Formula	Symmetry	Case	Theory	Remark	Result
Ru	R-3m	-	hybrid DFT (HSE06)	-	density of states within about 0.2 eV of the Fermi level 0.653 states/eV per atom; mean Fermi velocity 6.831 10⁵ m/s
rock-salt InSe	Fm-3m	+0.75% biaxial strain in the (001) plane	TPSS	-	density of states within about 0.2 eV of the Fermi level 0.509 states/eV per atom; mean Fermi velocity 8.142 10⁵ m/s
AuCuLa2	Pm	-	hybrid DFT (HSE06)	-	density of states within about 0.2 eV of the Fermi level 0.609 states/eV per atom; mean Fermi velocity 3.601 10⁵ m/s
Nb3Ta4	P6/mmm	(0001) in-plane biaxial strain of -3.6%, no out-of-plane cell relaxation	r²SCAN-L	-	density of states within about 0.2 eV of the Fermi level 0.811 states/eV per atom; energy relative to the unstrained cell 70.65 meV/atom; mean in-plane stress, positive in tension -18.30 GPa
CV2	P-3m1	-1.2% [11-20] uniaxial strain	DFT (PBEsol)	-	density of states within about 0.2 eV of the Fermi level 0.519 states/eV per atom; energy relative to the unstrained cell 1.767 meV/atom; uniaxial stress, positive in tension -4.471 GPa
MgPt2ScY	I-4m2	+1% (001) biaxial strain	hybrid DFT (HSE06)	-	density of states within about 0.2 eV of the Fermi level 0.515 states/eV per atom; energy relative to the unstrained cell 1.618 meV/atom; mean in-plane stress, positive in tension 1.293 GPa
Ir5Ni	P4/mmm	-2% (110) biaxial strain	hybrid DFT (HSE06)	-	density of states within about 0.2 eV of the Fermi level 0.644 states/eV per atom; energy relative to the unstrained cell 23.38 meV/atom; mean in-plane stress, positive in tension -14.49 GPa
InN	P-6m2	-	OFR2	-	density of states within about 0.2 eV of the Fermi level 0.167 states/eV per atom; mean Fermi velocity 3.793 10⁵ m/s
K6Cd3O	C2/m	-	rev-vdW-DF2	-	density of states within about 0.2 eV of the Fermi level 0.512 states/eV per atom
TaMo4	I4/m	+3.6% biaxial strain in the (001) plane	AM05	-	density of states within about 0.2 eV of the Fermi level 0.534 states/eV per atom; energy relative to the unstrained cell 61.37 meV/atom; mean in-plane stress, positive in tension 16.42 GPa
Co4FeMn	P6/mmm	-2.4% [0001] uniaxial strain	PBEsol+SOC	doubtful	density of states within about 0.2 eV of the Fermi level 1.565 states/eV per atom; largest spin moment on one atom 2.089 μB; largest orbital moment on one atom, in size 0.045 μB
AgCu2GaO4	I-42m	-	PBEsol+SOC	-	density of states within about 0.2 eV of the Fermi level 0.479 states/eV per atom; largest spin moment on one atom 0.562 μB; largest orbital moment on one atom, in size 0.109 μB
SbTe3	P4/mmm	-	hybrid DFT (HSE06)	doubtful	density of states within about 0.2 eV of the Fermi level 0.439 states/eV per atom; mean Fermi velocity 14.41 10⁵ m/s
As3Ga4N	Amm2	lattice parameters set to Al4NAs3 values	DFT (PBEsol)	-	density of states within about 0.2 eV of the Fermi level 0.137 states/eV per atom
BiCuIn	P63mc	-	MS2	-	density of states within about 0.2 eV of the Fermi level 0.454 states/eV per atom
C2Hf3N2Nb	P-6m2	-	DFT (PBEsol)	-	density of states within about 0.2 eV of the Fermi level 0.237 states/eV per atom; shear modulus (Hill average) 163.7 GPa; Young's modulus (Hill average) 407.7 GPa; elastic constant C11 515.3 GPa; elastic constant C12 164.0 GPa; elastic constant C13 113.7 GPa